Simulation summary

Formula, Space group, System, Theory, Result
VB2 (vanadium diboride), R-3m, in the CrB2 lattice, r2SCAN, average distance from each atom to its closest neighbor 1.838 Å; average V-site bond length (10 nearest neighbors) 2.191 Å
Mo4S2Se5Te, P3m1, in the Ti4S2Se5Te lattice, r2SCAN+rVV10, average distance from each atom to its closest neighbor 2.549 Å; average Mo-site bond length (6 nearest neighbors) 2.569 Å
Cu3Au-type Pt3Ti, -, in the HfPt3 lattice, r2SCAN, average distance from each atom to its closest neighbor 2.833 Å; average Ti-site bond length (12 nearest neighbors) 2.833 Å
CaO6Pb2Sr, Pmc2_1, in the SrCaTi2O6 lattice, r2SCAN, average distance from each atom to its closest neighbor 2.083 Å; average Pb-site bond length (6 nearest neighbors) 2.057 Å
A15 Cr3Ge, -, "ε_biax = -4.5% in the (111) plane, all other strains zero", r2SCAN, average distance from each atom to its closest neighbor 2.265 Å; shortest Cr–neighbor distance in the first coordination shell 2.206 Å; longest Cr–X distance (X = first-shell neighbor) 2.776 Å
Al3Ga4N7, R3m, in the Sc4Al3N7 lattice, PBEsol, average distance from each atom to its closest neighbor 2.139 Å; average Ga-site bond length (6 nearest neighbors) 2.171 Å
AsCl6MgTl, P312, in the MgTlSbCl6 lattice, HSE06, average distance from each atom to its closest neighbor 2.622 Å; average As-site bond length (6 nearest neighbors) 2.527 Å
Au3InSc4, R-3m, "ε_biax = +2% in the (10-10) plane, all other strains zero", r2SCAN, average distance from each atom to its closest neighbor 2.910 Å; shortest Sc–neighbor distance in the first coordination shell 2.872 Å; longest Sc–X distance (X = first-shell neighbor) 3.682 Å
A15 iron, -, "ε_biax = +2.4% in the (001) plane, all other strains zero", r2SCAN, average distance from each atom to its closest neighbor 2.386 Å; shortest Fe–neighbor distance in the first coordination shell 2.289 Å; longest Fe–X distance (X = first-shell neighbor) 2.860 Å
Zr2As, I4/mmm, "+2% uniaxial strain along [001], other dimensions held", r2SCAN, average distance from each atom to its closest neighbor 2.818 Å; shortest Zr–neighbor distance in the first coordination shell 2.788 Å; longest Zr–X distance (X = first-shell neighbor) 2.903 Å
ordered NiS0.5Te0.5, P-4m2, in the Cu2STe lattice, r2SCAN, average distance from each atom to its closest neighbor 2.305 Å; average Ni-site bond length (2 nearest neighbors) 2.221 Å
Ba2Zn4Bi3P, C222, "+3% biaxial strain in the (001) plane, other dimensions held", r2SCAN, average distance from each atom to its closest neighbor 2.904 Å; shortest P–neighbor distance in the first coordination shell 2.621 Å; longest P–X distance (X = first-shell neighbor) 2.621 Å
CdMgSc8Zr2, I4/mmm, "ε_biax = +1.6% in the (110) plane, all other strains zero", r2SCAN, average distance from each atom to its closest neighbor 3.200 Å; shortest Mg–neighbor distance in the first coordination shell 3.169 Å; longest Mg–X distance (X = first-shell neighbor) 3.290 Å
CuHfTi, I4mm, "uniaxially strained by +3% along [100], zero transverse strain", r2SCAN, average distance from each atom to its closest neighbor 2.752 Å; shortest Ti–neighbor distance in the first coordination shell 2.683 Å; longest Ti–X distance (X = first-shell neighbor) 3.424 Å
LaO4Sr, Cm, "ε_biax = +2.25% in the (100) plane, all other strains zero", r2SCAN, average distance from each atom to its closest neighbor 2.023 Å; longest O–X distance (X = first-shell neighbor) 2.624 Å
LaO6TaTi, P-31c, "ε_biax = +1% in the (0001) plane, all other strains zero", r2SCAN, average distance from each atom to its closest neighbor 2.031 Å; shortest O–neighbor distance in the first coordination shell 1.973 Å; longest O–X distance (X = first-shell neighbor) 1.991 Å
high-pressure δ-vanadium pentoxide, -, "+1.5% shear, axes [001] and [010]", r2SCAN, average distance from each atom to its closest neighbor 1.688 Å; shortest O–neighbor distance in the first coordination shell 1.621 Å; longest O–X distance (X = first-shell neighbor) 1.788 Å
GeNiPd, P4/nmm, "uniaxially strained by +1.5% along [110], zero transverse strain", r2SCAN, average distance from each atom to its closest neighbor 2.399 Å; shortest Ni–neighbor distance in the first coordination shell 2.365 Å; longest Ni–X distance (X = first-shell neighbor) 2.591 Å
Al3GaInN5, R3m, "ε_biax = +3% in the (0001) plane, all other strains zero", r2SCAN, average distance from each atom to its closest neighbor 1.937 Å; shortest Ga–neighbor distance in the first coordination shell 1.975 Å; longest Ga–X distance (X = first-shell neighbor) 2.007 Å
Cd2PbSTe3Zn, Amm2, in the Cd2HgZnSTe3 lattice, r2SCAN, average distance from each atom to its closest neighbor 2.656 Å; average Pb-site bond length (4 nearest neighbors) 2.970 Å
MoCoRh5Pb, Pmmm, on the lattice of MoCoRh5Ga, r2SCAN, average distance from each atom to its closest neighbor 2.596 Å; average Pb-site bond length (12 nearest neighbors) 2.706 Å
rutile-type iridium oxide, -, "uniaxially strained by +3% along [001], zero transverse strain", r2SCAN, average distance from each atom to its closest neighbor 1.972 Å; shortest Ir–neighbor distance in the first coordination shell 1.972 Å; longest Ir–X distance (X = first-shell neighbor) 2.023 Å
Ti3NiRh2, P4/mmm, on the lattice of Ti3IrRh2, r2SCAN, average distance from each atom to its closest neighbor 2.674 Å; average Ni-site bond length (12 nearest neighbors) 2.739 Å
fluorite-type SrCl2, Fm-3m, "-2.4% uniaxial strain along [110], other dimensions held", HSE06+D3, average distance from each atom to its closest neighbor 2.980 Å; shortest Cl–neighbor distance in the first coordination shell 2.980 Å; longest Cl–X distance (X = first-shell neighbor) 3.010 Å
CsF4KO2W, Cm, "ε_biax = +3% in the (001) plane, all other strains zero", r2SCAN, average distance from each atom to its closest neighbor 2.110 Å; shortest O–neighbor distance in the first coordination shell 1.785 Å; longest O–X distance (X = first-shell neighbor) 1.801 Å
CaGeP2O8, C2/m, on the lattice of CaSnP2O8, HSE06, average distance from each atom to its closest neighbor 1.632 Å; average Ge-site bond length (6 nearest neighbors) 1.906 Å
AlAs2In5P4, P3m1, "ε_biax = +2.4% in the (0001) plane, all other strains zero", HSE06, average distance from each atom to its closest neighbor 2.558 Å; shortest As–neighbor distance in the first coordination shell 2.573 Å; longest As–X distance (X = first-shell neighbor) 2.679 Å
PdAlSb, F-43m, on the lattice of NiAlSb, r2SCAN, average distance from each atom to its closest neighbor 2.561 Å; average Pd-site bond length (8 nearest neighbors) 2.561 Å
AgCuScSi, F-43m, in the ScAgCuAl lattice, r2SCAN, average distance from each atom to its closest neighbor 2.760 Å; average Si-site bond length (8 nearest neighbors) 2.760 Å
Ge3Pb2, Imma, in the Sn2Ge3 lattice, r2SCAN, average distance from each atom to its closest neighbor 2.548 Å; average Pb-site bond length (4 nearest neighbors) 2.710 Å
Zn2InNO2, Cmc21, on the lattice of Zn2GaNO2, r2SCAN, average distance from each atom to its closest neighbor 1.931 Å; average In-site bond length (4 nearest neighbors) 2.061 Å
GaNi2Ti3, P4/mmm, in the Sc3Ni2Ga lattice, r2SCAN, average distance from each atom to its closest neighbor 2.742 Å; mean first-shell distance at the Ti site 2.935 Å